Computed values

formula	symmetry	case	method	remark	result
OH-terminated amorphous HfO₂ (6.7 OH nm⁻²)	-	reaction [C6H13S]* + Hf(NMe2)4 → NMe2* + [C6H13S]Hf(NMe2)3 (Hf(NMe2)4 = tetrakis(dimethylamido)hafnium) at a full inhibitor layer of hexanethiol (bound by HexSH + OH* → C6H13S* + H2O; 4.2 per nm²), 1.19 nm² slab cell, gas phase at 10 Pa	transition-state theory on r²SCAN+rVV10	not checked against measurements; from a constrained structure, not a true saddle; one patch of a glass that a learned potential made; the constraint may raise the top; the products lie above the transition state; with estimated vibrations	log10(ν / s⁻¹) of the reaction out of the adsorbed state at 250 °C 7.2; log10 of the surface reaction rate constant relative to the adsorbed state, k in s⁻¹, T = 250 °C -12.3
Ge	#227	uniaxial strain ⊥ (100), zero transverse strain	DFT (r2SCAN)	-	stored elastic energy at 36% elongation 687.7 meV atom⁻¹; stored elastic energy at 39% elongation 764.5 meV atom⁻¹
a-InGaO (In:Ga = 1:5)	-	Ga atom (neighbours O at 1.86, 1.87, 1.89, 2.07 and 2.21 Å; nearest metal Ga at 2.72 Å; 3.47 Å from the defect) at interstitial H (charge +1; as a hydroxyl; nearest metals Ga at 2.3 Å, Ga at 2.6 Å, Ga at 2.6 Å, Ga at 2.7 Å and Ga at 2.9 Å)	DFT (r2SCAN)	not checked against measurements; a learned potential made the glass; without the cell's charged background, about 0.2 eV higher per unit of positive charge; with the core hole its sign may differ	initial-state Ga 1s core-level binding energy shift relative to the Ga average in the defect-free film 0.72 eV; Ga 1s binding energy shift without final-state effects, relative to the same atom in the absence of the defect 0.58 eV
amorphous InGaZnO4 (cooled at 270 K/ps)	-	Zn atom (neighbours O at 1.86, 2.02, 2.11 and 2.18 Å; H at 1.68 Å; nearest metal Zn at 2.71 Å; 1.68 Å from the defect) at interstitial H (charge 0; as H on metal; nearest metals Zn at 1.7 Å, Zn at 1.7 Å, Zn at 2.6 Å, Zn at 2.7 Å and Zn at 3.0 Å)	DFT (r2SCAN)	a learned potential made the glass; this form is never the stable one in HSE06	spin-up minus spin-down s-electron count in the atomic PAW sphere -0.001 electrons; spin-up minus spin-down p occupancy of the atom's PAW sphere -0.005 electrons; d-orbital spin population in the atom's PAW sphere 0.079 electrons
wurtzite GaN	#186	Cu substitutional on Ga (Cu_Ga), overall spin moment 2 μB when the defect charge is 0, 1 μB when it is -1	DD-r²SCAN	-	offset ΔQ of the potential energy curve minima for charge states 0 and -1 1.19 amu^½ Å; maximum displacement of any atom between the q = 0 and q = -1 geometries 0.09 Å
the aqueous half-reaction [Fe(NH3)6]³⁺ + e⁻ ⇌ [Fe(NH3)6]²⁺	-	-	ωB97M-V/SMD//B3LYP-D4 with 12 explicit outer waters	the method's mean absolute error on like measurements is 0.19 V	standard electrode potential relative to the standard hydrogen electrode (SHE) 0.81 V
aqueous oxidation of the Si-Si bond of Si(OSiH3)3-SiH3 (a cluster model of silicon under its native oxide) by peracetic acid	-	3 extra explicit H2O, [etchant] = 1 M, multistep oxidation pathway	ωB97M-V/SMD//B3LYP-D4	this method missed its lab check	Gibbs energy of activation at 25 °C taken as the largest increase from the reactants or any preceding minimum 85.5 kJ/mol; common logarithm of the transition-state theory (TST) rate per bond per second in 1 molar etchant at 25 °C -2.2; base-10 logarithm of the second-order rate constant per bond in L/(mol·s) from the Eyring equation at 25 °C and infinite dilution -2.2
wurtzite GaN with Y on 25% of the cation sites	-	stress-free, one quasi-random Ga36Y12N48 cell	r²SCAN+rVV10	-	density (ρ) 5.774 g/cm3; effective polar phonon frequency perpendicular to the c axis 499 cm-1; effective polar-mode frequency along the c-axis 427 cm-1